First-principles data

a-InGaZnO4 (cooling rate 3 K/ps), 96 O atoms, undefected host, quenched structure no. 4 by r²SCAN with semicore states (remark: such values missed their lab check; a learned potential made the glass) => average magnitude of the ¹⁷O quadrupole coupling constant C_Q over all O atoms 3.59 MHz, mean absolute ¹⁷O quadrupolar coupling constant C_Q over the 44 sites coordinated by 3 metal atoms 4.84 MHz, mean absolute ¹⁷O quadrupolar coupling constant C_Q over the 51 sites coordinated by 4 metal atoms 2.53 MHz